Within RPBE + transition-state theory with a kT/h prefactor, a threefold-coordinated Si atom (C_3≡Si•) near the interface of SiO₂ on polar 4H-SiC faces (0.8 Å into the 4H-SiC from interface 1, the Si face, (0001), of 4H-SiC against SiO2, total charge 0, reaction: Si-H + HF → Si-F + H2) (remark: one path at one site in one model; not checked against measurements) is found to have a base-10 logarithm of the zero-point-corrected forward rate in s⁻¹ at 125 °C of -2.8, a base-10 logarithm of the zero-point-corrected forward rate in s⁻¹ at 400 °C of 3.8, a decadic logarithm of the ZPVE-corrected rate constant of the reverse reaction in s⁻¹ at 125 °C of -10.8 and a decadic logarithm of the ZPVE-corrected rate constant of the reverse reaction in s⁻¹ at 400 °C of -0.9.
Within RPBE + transition-state theory with a kT/h prefactor, an O vacancy near the SiO₂/Si(001) interface (model 2) (0.3 Å into the amorphous SiO2 from interface 1, total charge 0, reaction: Si-Si + H2O → Si-OH + H-Si) (remark: one path at one site in one model; the bonds that change differ from those named; not checked against measurements) is found to have a base-10 logarithm of the zero-point-corrected forward rate in s⁻¹ at 125 °C of 9.8, a base-10 logarithm of the zero-point-corrected forward rate in s⁻¹ at 400 °C of 11.3, a decadic logarithm of the ZPVE-corrected rate constant of the reverse reaction in s⁻¹ at 125 °C of -8.6 and a decadic logarithm of the ZPVE-corrected rate constant of the reverse reaction in s⁻¹ at 400 °C of 0.4.
a near-interface Ge dangling bond backed by three Ge, HfO₂ on Ge(001) (0.7 Å into the Ge from interface 2, the lower (001) face of Ge against HfO2, total charge 0, reaction: Ge• + H2 → Ge-H + H) was studied in r2SCAN+rVV10 + transition-state theory with a kT/h prefactor (remark: one path at one site in one model; the released atom ends up bonded, not free; an end point may not be fully relaxed; more than one step, with one saddle converged; not checked against measurements), where its base-10 logarithm of the zero-point-corrected forward rate in s⁻¹ at 125 °C equals 4.0 and its base-10 logarithm of the zero-point-corrected forward rate in s⁻¹ at 400 °C equals 7.8.
Within HISS + transition-state theory with a kT/h prefactor, a Si dangling bond (backed by two Si and one Ge, a model of the Pb1 centre) near the interface of SiO₂ layer on Si₀.₇₅Ge₀.₂₅(001) strained to match silicon in-plane (1.0 Å into the Si0.75Ge0.25 from interface 1, total charge 0, reaction: Si-H + H′2 → Si-H′ + HH′) (remark: one path at one site in one model; the same calculation in HSE06 missed its lab check) is found to have a base-10 logarithm of the zero-point-corrected forward rate in s⁻¹ at 125 °C of -22.4, a base-10 logarithm of the zero-point-corrected forward rate in s⁻¹ at 400 °C of -7.7, a decadic logarithm of the ZPVE-corrected rate constant of the reverse reaction in s⁻¹ at 125 °C of -24.5 and a decadic logarithm of the ZPVE-corrected rate constant of the reverse reaction in s⁻¹ at 400 °C of -9.0.
an O vacancy near the interface of a HfO₂ and SiO₂ bilayer on Si(110), HfO₂ outermost (0.5 Å into the amorphous SiO2 from interface 1, the upper (110) face of Si against SiO2, total charge 0, reaction: Si-Si + H2 → Si-H + H-Si) was studied in r2SCAN+rVV10 + transition-state theory with a kT/h prefactor (remark: one path at one site in one model; not checked against measurements), where its base-10 logarithm of the zero-point-corrected forward rate in s⁻¹ at 125 °C equals -1.2, its base-10 logarithm of the zero-point-corrected forward rate in s⁻¹ at 400 °C equals 4.8, its decadic logarithm of the ZPVE-corrected rate constant of the reverse reaction in s⁻¹ at 125 °C equals -9.7 and its decadic logarithm of the ZPVE-corrected rate constant of the reverse reaction in s⁻¹ at 400 °C equals -0.2.
Within HSE06 + transition-state theory with a kT/h prefactor, missing O atom near the interface of amorphous Al₂O₃ with amorphous InGa₃Zn₂O₈ (2.0 Å into the amorphous Al2O3 from interface 1, total charge +2, reaction: H in the O vacancy + H on a nearby anion → the vacancy + H2) (remark: one path at one site in one model; not checked against measurements) is found to have a base-10 logarithm of the zero-point-corrected forward rate in s⁻¹ at 125 °C of -7.3, a base-10 logarithm of the zero-point-corrected forward rate in s⁻¹ at 400 °C of 1.2, a decadic logarithm of the ZPVE-corrected rate constant of the reverse reaction in s⁻¹ at 125 °C of 6.4 and a decadic logarithm of the ZPVE-corrected rate constant of the reverse reaction in s⁻¹ at 400 °C of 9.3.
the •Si≡C3 defect near the Al₂O₃/4H-SiC(0001) interface (0.8 Å into the 4H-SiC from interface 1, the Si face, (0001), of 4H-SiC against Al2O3, total charge 0, reaction: Si• + HF → Si-F + H) was studied in RPBE + transition-state theory with a kT/h prefactor (remark: one path at one site in one model; a route with other bond changes is lower; not checked against measurements), where its base-10 logarithm of the zero-point-corrected forward rate in s⁻¹ at 125 °C equals 4.8, its base-10 logarithm of the zero-point-corrected forward rate in s⁻¹ at 400 °C equals 8.3, its decadic logarithm of the ZPVE-corrected rate constant of the reverse reaction in s⁻¹ at 125 °C equals 3.7 and its decadic logarithm of the ZPVE-corrected rate constant of the reverse reaction in s⁻¹ at 400 °C equals 7.7.
an N dangling bond (backed by three Ga) near the interface of Al2O3 on GaN(0001) (1.1 Å into the GaN from interface 2, the N face, (000-1), of GaN against Al2O3, total charge 0, reaction: N-H → bare N + H on a nearby anion) was studied in HISS + transition-state theory with a kT/h prefactor (remark: one path at one site in one model; not checked against measurements), where its base-10 logarithm of the zero-point-corrected forward rate in s⁻¹ at 125 °C equals -15.4 and its base-10 logarithm of the zero-point-corrected forward rate in s⁻¹ at 400 °C equals -3.6.
a regular Si-O bond near the interface of SiO2 on GaN(1-100) (1.3 Å into the amorphous SiO2 from interface 1, total charge 0, reaction: Si-O + H2 → Si-H + H-O) was studied in RPBE + transition-state theory with a kT/h prefactor (remark: one path at one site in one model; not checked against measurements), where its base-10 logarithm of the zero-point-corrected forward rate in s⁻¹ at 125 °C equals -22.0, its base-10 logarithm of the zero-point-corrected forward rate in s⁻¹ at 400 °C equals -7.5, its decadic logarithm of the ZPVE-corrected rate constant of the reverse reaction in s⁻¹ at 125 °C equals -1.6 and its decadic logarithm of the ZPVE-corrected rate constant of the reverse reaction in s⁻¹ at 400 °C equals 4.6.
missing O atom near the interface of amorphous HfO₂ with amorphous In₃GaZn₂O₈ (2.0 Å into the amorphous HfO2 from interface 1, total charge +1, reaction: H in the O vacancy → the vacancy + H on a nearby anion) was studied in r2SCAN + transition-state theory with a kT/h prefactor (remark: one path at one site in one model; may include a change elsewhere in the stack; not checked against measurements), where its base-10 logarithm of the zero-point-corrected forward rate in s⁻¹ at 125 °C equals -10.3 and its base-10 logarithm of the zero-point-corrected forward rate in s⁻¹ at 400 °C equals -0.6.
Within HISS + transition-state theory with a kT/h prefactor, missing O atom near the interface of amorphous HfO₂ with amorphous SiO₂ (0.8 Å into the amorphous SiO2 from interface 1, total charge 0, reaction: the O vacancy + H2 → 2 H on its cations) (remark: one path at one site in one model; the bonds that change differ from those named; may include a change elsewhere in the stack; not checked against measurements) is found to have a base-10 logarithm of the zero-point-corrected forward rate in s⁻¹ at 125 °C of -23.9, a base-10 logarithm of the zero-point-corrected forward rate in s⁻¹ at 400 °C of -8.7, a decadic logarithm of the ZPVE-corrected rate constant of the reverse reaction in s⁻¹ at 125 °C of -10.8 and a decadic logarithm of the ZPVE-corrected rate constant of the reverse reaction in s⁻¹ at 400 °C of -0.9.
O vacancy close to the Ge(001)/GeO₂ interface (5.1 Å into the amorphous GeO2 from interface 2, total charge 0, reaction: Ge-Ge + H2 → Ge-H + H-Ge) was studied in RPBE + transition-state theory with a kT/h prefactor (remark: one path at one site in one model; may include a change elsewhere in the stack; not checked against measurements), where its base-10 logarithm of the zero-point-corrected forward rate in s⁻¹ at 125 °C equals -6.2, its base-10 logarithm of the zero-point-corrected forward rate in s⁻¹ at 400 °C equals 1.8, its decadic logarithm of the ZPVE-corrected rate constant of the reverse reaction in s⁻¹ at 125 °C equals -12.9 and its decadic logarithm of the ZPVE-corrected rate constant of the reverse reaction in s⁻¹ at 400 °C equals -2.1.
Within r2SCAN + transition-state theory with a kT/h prefactor, a regular Al-O bond near the interface of Al2O3 on cation-terminated In0.5Ga0.5As(001) (1.3 Å into the amorphous Al2O3 from interface 1, the upper cation-terminated (001) face of In0.5Ga0.5As against Al2O3, total charge 0, reaction: among the atoms of Al-O + H2, a step that breaks Ga-O, O-Al, O-Al and H-H and forms Ga-H, In-O and O-H) (remark: one path at one site in one model; a more direct path may be much lower; the start differs between HSE06 and r2SCAN; not checked against measurements) is found to have a base-10 logarithm of the zero-point-corrected forward rate in s⁻¹ at 125 °C of -10.8 and a base-10 logarithm of the zero-point-corrected forward rate in s⁻¹ at 400 °C of -0.9.
Within HISS + transition-state theory with a kT/h prefactor, a regular Ga-O bond near the interface of amorphous Al2O3 on β-Ga2O3(-201) (1.8 Å into the β-Ga2O3 from interface 1, total charge 0, reaction: Ga-O + H2 → Ga-H + H-O) (remark: one path at one site in one model; the reactants have a lower arrangement; not checked against measurements) is found to have a base-10 logarithm of the zero-point-corrected forward rate in s⁻¹ at 125 °C of -1.1 and a base-10 logarithm of the zero-point-corrected forward rate in s⁻¹ at 400 °C of 4.9.
V_N near the Si₃N₄/GaN interface on the polar faces of GaN (1.4 Å into the GaN from interface 1, the Ga face, (0001), of GaN against Si3N4, total charge +2, reaction: H in the N vacancy → the vacancy + H on a nearby anion) was studied in r2SCAN + transition-state theory with a kT/h prefactor (remark: one path at one site in one model; not checked against measurements), where its base-10 logarithm of the zero-point-corrected forward rate in s⁻¹ at 125 °C equals -16.4, its base-10 logarithm of the zero-point-corrected forward rate in s⁻¹ at 400 °C equals -4.2, its decadic logarithm of the ZPVE-corrected rate constant of the reverse reaction in s⁻¹ at 125 °C equals -1.9 and its decadic logarithm of the ZPVE-corrected rate constant of the reverse reaction in s⁻¹ at 400 °C equals 4.4.
three-coordinated Si bonded to one Ge, one O and one Si near the interface of HfO₂/SiO₂ on Si₀.₅Ge₀.₅(001) biaxially strained to Si (0.4 Å into the Si0.5Ge0.5 from interface 4, the lower (001) face of Si0.5Ge0.5 against SiO2, total charge 0, reaction: Si• + H2 → Si-H + H) was studied in HISS + transition-state theory with a kT/h prefactor (remark: one path at one site in one model; the released atom ends up bonded, not free; the same calculation in HSE06 missed its lab check), where its base-10 logarithm of the zero-point-corrected forward rate in s⁻¹ at 125 °C equals 2.3 and its base-10 logarithm of the zero-point-corrected forward rate in s⁻¹ at 400 °C equals 6.9.
A Si dangling bond (backed by two Si and one Ge, a model of the Pb1 centre) near the interface of SiO₂ layer on Si₀.₅Ge₀.₅(001) strained to match silicon in-plane (1.0 Å into the Si0.5Ge0.5 from interface 1, total charge 0, reaction: Si-H → bare Si + H in a nearby bond) was studied in HISS + transition-state theory with a kT/h prefactor (remark: one path at one site in one model; the same calculation in HSE06 missed its lab check), where its base-10 logarithm of the zero-point-corrected forward rate in s⁻¹ at 125 °C equals -23.2, its base-10 logarithm of the zero-point-corrected forward rate in s⁻¹ at 400 °C equals -8.2, its decadic logarithm of the ZPVE-corrected rate constant of the reverse reaction in s⁻¹ at 125 °C equals 4.0 and its decadic logarithm of the ZPVE-corrected rate constant of the reverse reaction in s⁻¹ at 400 °C equals 7.9.
regular network O atom close to the interface of amorphous HfO₂ on amorphous InGaZnO₄ (5.6 Å into the amorphous HfO2 from interface 2, total charge +1, reaction: among the atoms of O-H, a step that breaks O-H and forms Zn-O, Hf-O, Hf-H and O-H) was studied in HISS + transition-state theory with a kT/h prefactor (remark: one path at one site in one model; a more direct path may be much lower; not checked against measurements), where its base-10 logarithm of the zero-point-corrected forward rate in s⁻¹ at 125 °C equals -1.4, its base-10 logarithm of the zero-point-corrected forward rate in s⁻¹ at 400 °C equals 4.7, its decadic logarithm of the ZPVE-corrected rate constant of the reverse reaction in s⁻¹ at 125 °C equals -6.7 and its decadic logarithm of the ZPVE-corrected rate constant of the reverse reaction in s⁻¹ at 400 °C equals 1.5.
Within r2SCAN + transition-state theory with a kT/h prefactor, a single oxygen vacancy near the interface between (100)-oriented orthorhombic Hf₀.₅Zr₀.₅O₂ and the amorphous SiO₂ beneath it (0.3 Å into the orthorhombic Hf0.5Zr0.5O2 from interface 2, total charge +1, reaction: H in the O vacancy → the vacancy + H on a nearby anion) (remark: one path at one site in one model; not checked against measurements) is found to have a base-10 logarithm of the zero-point-corrected forward rate in s⁻¹ at 125 °C of -14.1, a base-10 logarithm of the zero-point-corrected forward rate in s⁻¹ at 400 °C of -2.8, a decadic logarithm of the ZPVE-corrected rate constant of the reverse reaction in s⁻¹ at 125 °C of 0.8 and a decadic logarithm of the ZPVE-corrected rate constant of the reverse reaction in s⁻¹ at 400 °C of 6.0.
an N dangling bond (backed by two Si and one Al) near the interface of Si₃N₄ on the polar faces of Al₀.₂₅Ga₀.₇₅N (1.2 Å into the amorphous Si3N4 from interface 1, the metal face, (0001), of Al0.25Ga0.75N against Si3N4, total charge +1, reaction: N-H + H on an anion → bare N + H2) was studied in r2SCAN + transition-state theory with a kT/h prefactor (remark: one path at one site in one model; an end point may not be fully relaxed; more than one step, with one saddle converged; a lower spin state wasn't relaxed; no saddle lies above both ends; not checked against measurements), where its base-10 logarithm of the zero-point-corrected forward rate in s⁻¹ at 125 °C equals -37.0 and its base-10 logarithm of the zero-point-corrected forward rate in s⁻¹ at 400 °C equals -16.4.
missing O atom near the interface of amorphous La₂O₃ with amorphous SiO₂ (1.8 Å into the amorphous La2O3 from interface 1, total charge 0, reaction: the O vacancy + H2 → 2 H on its cations) was studied in HISS + transition-state theory with a kT/h prefactor (remark: one path at one site in one model; a lower spin state wasn't relaxed; not checked against measurements), where its base-10 logarithm of the zero-point-corrected forward rate in s⁻¹ at 125 °C equals 10.4 and its base-10 logarithm of the zero-point-corrected forward rate in s⁻¹ at 400 °C equals 11.7.
O vacancy close to the Si(001)/Al₂O₃ interface (0.2 Å into the amorphous Al2O3 from interface 1, the upper (001) face of Si against Al2O3, total charge 0, reaction: among the atoms of the O vacancy + H2, a step that breaks Si-Si, Al-O, O-Al, O-Al and H-H and forms Si-H, Si-H, Si-H and Al-H) was studied in HSE06 + transition-state theory with a kT/h prefactor (remark: one path at one site in one model; a more direct path may be much lower; not checked against measurements), where its base-10 logarithm of the zero-point-corrected forward rate in s⁻¹ at 125 °C equals -9.2, its base-10 logarithm of the zero-point-corrected forward rate in s⁻¹ at 400 °C equals 0.1, its decadic logarithm of the ZPVE-corrected rate constant of the reverse reaction in s⁻¹ at 125 °C equals -1.0 and its decadic logarithm of the ZPVE-corrected rate constant of the reverse reaction in s⁻¹ at 400 °C equals 4.9.
missing O atom near the interface of amorphous SiO₂ with amorphous InGaZnO₄ (6.4 Å into the amorphous InGaZnO4 from interface 1, total charge 0, reaction: the O vacancy + H2 → 2 H on its cations) was studied in HSE06 + transition-state theory with a kT/h prefactor (remark: one path at one site in one model; the reactants have a lower arrangement; not checked against measurements), where its base-10 logarithm of the zero-point-corrected forward rate in s⁻¹ at 125 °C equals 10.9 and its base-10 logarithm of the zero-point-corrected forward rate in s⁻¹ at 400 °C equals 12.0.
an O vacancy near the interface of amorphous Al2O3 on amorphous InGaZnO4 (0.6 Å into the amorphous Al2O3 from interface 1, total charge +1, reaction: H in the O vacancy → the vacancy + H on a nearby anion) was studied in HSE06 + transition-state theory with a kT/h prefactor (remark: one path at one site in one model; may include a change elsewhere in the stack; not checked against measurements), where its base-10 logarithm of the zero-point-corrected forward rate in s⁻¹ at 125 °C equals -5.8 and its base-10 logarithm of the zero-point-corrected forward rate in s⁻¹ at 400 °C equals 2.1.
missing O atom near the interface of amorphous HfO₂ with amorphous InGaZn₄O₇ (2.0 Å into the amorphous InGaZn4O7 from interface 2, total charge +2, reaction: H in the O vacancy + H on a nearby anion → the vacancy + H2) was studied in HISS + transition-state theory with a kT/h prefactor (remark: one path at one site in one model; the H2 is bound to the site; not checked against measurements), where its base-10 logarithm of the zero-point-corrected forward rate in s⁻¹ at 125 °C equals -8.6, its base-10 logarithm of the zero-point-corrected forward rate in s⁻¹ at 400 °C equals 0.4, its decadic logarithm of the ZPVE-corrected rate constant of the reverse reaction in s⁻¹ at 125 °C equals 3.7 and its decadic logarithm of the ZPVE-corrected rate constant of the reverse reaction in s⁻¹ at 400 °C equals 7.7.
Within r2SCAN + transition-state theory with a kT/h prefactor, a Si dangling bond with two Ge back bonds and one O back bond near the interface between a HfO₂/SiO₂ stack and Si₀.₇₅Ge₀.₂₅(001) strained to the Si lattice constant (0.4 Å into the Si0.75Ge0.25 from interface 4, the lower (001) face of Si0.75Ge0.25 against SiO2, total charge +1, reaction: Si-H + H in a bond of the channel → bare Si + H2) (remark: one path at one site in one model; the same calculation in HSE06 missed its lab check) is found to have a base-10 logarithm of the zero-point-corrected forward rate in s⁻¹ at 125 °C of -1.5, a base-10 logarithm of the zero-point-corrected forward rate in s⁻¹ at 400 °C of 4.6, a decadic logarithm of the ZPVE-corrected rate constant of the reverse reaction in s⁻¹ at 125 °C of 2.8 and a decadic logarithm of the ZPVE-corrected rate constant of the reverse reaction in s⁻¹ at 400 °C of 7.1.
missing O atom near the interface of amorphous HfO₂ with amorphous InGa₃Zn₂O₈ (5.8 Å into the amorphous HfO2 from interface 1, total charge +2, reaction: H in the O vacancy + H on a nearby anion → the vacancy + H2) was studied in HSE06 + transition-state theory with a kT/h prefactor (remark: one path at one site in one model; not checked against measurements), where its base-10 logarithm of the zero-point-corrected forward rate in s⁻¹ at 125 °C equals 5.3, its base-10 logarithm of the zero-point-corrected forward rate in s⁻¹ at 400 °C equals 8.6, its decadic logarithm of the ZPVE-corrected rate constant of the reverse reaction in s⁻¹ at 125 °C equals 9.2 and its decadic logarithm of the ZPVE-corrected rate constant of the reverse reaction in s⁻¹ at 400 °C equals 10.9.
Within r2SCAN + transition-state theory with a kT/h prefactor, an O vacancy near the interface of a Hf₀.₅Zr₀.₅O₂ and SiO₂ bilayer on Si(001), Hf₀.₅Zr₀.₅O₂ outermost (0.1 Å into the amorphous SiO2 from interface 2, the first interface of SiO2 with Hf0.5Zr0.5O2, total charge +1, reaction: H in the O vacancy → the vacancy + H on a nearby anion) (remark: one path at one site in one model; not checked against measurements) is found to have a base-10 logarithm of the zero-point-corrected forward rate in s⁻¹ at 125 °C of -13.4 and a base-10 logarithm of the zero-point-corrected forward rate in s⁻¹ at 400 °C of -2.4.
Within r2SCAN + transition-state theory with a kT/h prefactor, N_2O≡Si dangling bond near the Si(001)/Si₂N₂O interface (3.4 Å into the amorphous Si2N2O from interface 2, total charge 0, reaction: Si-H + HF → Si-F + H2) (remark: one path at one site in one model; the reactants have a lower arrangement; not checked against measurements) is found to have a base-10 logarithm of the zero-point-corrected forward rate in s⁻¹ at 125 °C of -3.4 and a base-10 logarithm of the zero-point-corrected forward rate in s⁻¹ at 400 °C of 3.5.
a regular Al-O bond near the interface of Al2O3 on Al0.25Ga0.75N(0001) (1.6 Å into the amorphous Al2O3 from interface 1, the Ga face, (0001), of Al0.25Ga0.75N against Al2O3, total charge 0, reaction: Al-O + H2 → Al-H + H-O) was studied in r2SCAN + transition-state theory with a kT/h prefactor (remark: one path at one site in one model; not checked against measurements), where its base-10 logarithm of the zero-point-corrected forward rate in s⁻¹ at 125 °C equals 8.4 and its base-10 logarithm of the zero-point-corrected forward rate in s⁻¹ at 400 °C equals 10.5.
regular network O atom close to the interface of amorphous Al₂O₃ on amorphous InGaZn₄O₇ (6.7 Å into the amorphous InGaZn4O7 from interface 2, total charge +1, reaction: O-H → H on another O, sought towards the channel's middle) was studied in r2SCAN + transition-state theory with a kT/h prefactor (remark: one path at one site in one model; not checked against measurements), where its base-10 logarithm of the zero-point-corrected forward rate in s⁻¹ at 125 °C equals 3.4 and its base-10 logarithm of the zero-point-corrected forward rate in s⁻¹ at 400 °C equals 7.5.
regular In-O bond near the a-Al₂O₃/a-In₃GaZn₂O₈ interface (1.7 Å into the amorphous In3GaZn2O8 from interface 1, total charge 0, reaction: among the atoms of In-O + HF, a step that breaks In-O, Zn-O, O-Al and O-H and forms Ga-F, In-O, In-O and O-H) was studied in r2SCAN + transition-state theory with a kT/h prefactor (remark: one path at one site in one model; a more direct path may be much lower; not checked against measurements), where its base-10 logarithm of the zero-point-corrected forward rate in s⁻¹ at 125 °C equals 4.3, its base-10 logarithm of the zero-point-corrected forward rate in s⁻¹ at 400 °C equals 8.1, its decadic logarithm of the ZPVE-corrected rate constant of the reverse reaction in s⁻¹ at 125 °C equals -6.9 and its decadic logarithm of the ZPVE-corrected rate constant of the reverse reaction in s⁻¹ at 400 °C equals 1.5.